First-principles data

InCrSbO<sub>6</sub> (space group P4<sub>2</sub>nm, no. 102) was studied in r2SCAN+U shifted to the HSE06 gap, where its RI (long-wavelength limit) equals 2.26, its ε<sub>∞</sub> equals 5.09, its n at 589 nm equals 2.55, its optical birefringence (λ → ∞) equals 0.013, its optical anisotropy Δn (589 nm) equals 0.060 and its direct absorption edge (α = 1 μm⁻¹) equals 2.20 eV. Pb<sub>4</sub>CrSb<sub>3</sub>O<sub>13</sub> (space group R3m, no. 160) was studied in r2SCAN+U shifted to the HSE06 gap, where its RI (long-wavelength limit) equals 2.23, its ε<sub>∞</sub> equals 4.97, its n at 589 nm equals 2.32, its optical birefringence (λ → ∞) equals 0.020, its optical anisotropy Δn (589 nm) equals 0.017 and its direct absorption edge (α = 1 μm⁻¹) equals 3.34 eV. Within r2SCAN+U+rVV10 shifted to the HSE06 gap, KCaTiCl<sub>6</sub> (space group C2/c, no. 15) is found to have a RI (long-wavelength limit) of 1.69, an ε<sub>∞</sub> of 2.86, a n at 589 nm of 1.72, an optical birefringence (λ → ∞) of 0.027, an optical anisotropy Δn (589 nm) of 0.032 and a V<sub>d</sub> of 29. V<sub>4</sub>Mo<sub>2</sub>O<sub>13</sub> (space group P1, no. 1) was studied in r2SCAN+U shifted to the HSE06 gap, where its RI (long-wavelength limit) equals 2.57, its ε<sub>∞</sub> equals 6.58, its n at 589 nm equals 2.63, its optical birefringence (λ → ∞) equals 0.409, its optical anisotropy Δn (589 nm) equals 0.425 and its direct absorption edge (α = 1 μm⁻¹) equals 1.37 eV. CuZn(SO<sub>4</sub>)<sub>2</sub> (space group P2<sub>1</sub>/c, no. 14) was studied in r2SCAN shifted to the HSE06 gap, where its RI (long-wavelength limit) equals 1.71, its ε<sub>∞</sub> equals 2.92, its n at 589 nm equals 1.73, its optical birefringence (λ → ∞) equals 0.083, its optical anisotropy Δn (589 nm) equals 0.103 and its V<sub>d</sub> equals 33. Cs<sub>2</sub>ZrAs<sub>2</sub>O<sub>6</sub> (space group P-3m1, no. 164) was studied in r2SCAN shifted to the HSE06 gap, where its RI (long-wavelength limit) equals 1.87, its ε<sub>∞</sub> equals 3.50, its n at 589 nm equals 1.91, its optical birefringence (λ → ∞) equals 0.093, its optical anisotropy Δn (589 nm) equals 0.106 and its V<sub>d</sub> equals 32. Within r2SCAN shifted to the HSE06 gap, Sr<sub>2</sub>YAsO<sub>6</sub> (space group R-3, no. 148) is found to have a RI (long-wavelength limit) of 1.89, an ε<sub>∞</sub> of 3.56, a n at 589 nm of 1.91, an optical birefringence (λ → ∞) of 0.012, an optical anisotropy Δn (589 nm) of 0.013 and a V<sub>d</sub> of 52. Within r2SCAN+U shifted to the HSE06 gap, Sr<sub>2</sub>Fe<sub>2</sub>F<sub>10</sub>·H<sub>2</sub>O (space group Cmce, no. 64) is found to have a RI (long-wavelength limit) of 1.52, an ε<sub>∞</sub> of 2.32, a n at 589 nm of 1.54, an optical birefringence (λ → ∞) of 0.026, an optical anisotropy Δn (589 nm) of 0.028 and a V<sub>d</sub> of 51. Within r2SCAN+rVV10 shifted to the HSE06 gap, C13H18N2OS (space group Cc) is found to have a RI (long-wavelength limit) of 1.77, an ε<sub>∞</sub> of 3.15, a n at 589 nm of 1.82, an optical birefringence (λ → ∞) of 0.196, an optical anisotropy Δn (589 nm) of 0.225 and a V<sub>d</sub> of 21. RbK2NpO5 (space group Immm) was studied in r2SCAN shifted to the HSE06 gap, where its RI (long-wavelength limit) equals 1.84, its ε<sub>∞</sub> equals 3.37, its n at 589 nm equals 1.89, its optical birefringence (λ → ∞) equals 0.037, its optical anisotropy Δn (589 nm) equals 0.019 and its V<sub>d</sub> equals 20. Cu3Mo2O9 (space group Pnma) was studied in r2SCAN shifted to the HSE06 gap, where its RI (long-wavelength limit) equals 2.06, its ε<sub>∞</sub> equals 4.23, its n at 589 nm equals 2.13, its optical birefringence (λ → ∞) equals 0.076, its optical anisotropy Δn (589 nm) equals 0.100 and its V<sub>d</sub> equals 19. Within r2SCAN shifted to the HSE06 gap, AlPuF6 (space group Fm-3m) is found to have a RI (long-wavelength limit) of 1.39, an ε<sub>∞</sub> of 1.94, a n at 589 nm of 1.40, a V<sub>d</sub> of 81, a direct absorption edge (α = 1 μm⁻¹) of 4.30 eV and a computed energy difference ΔE (absorption onset minus band gap) of 0.28 eV.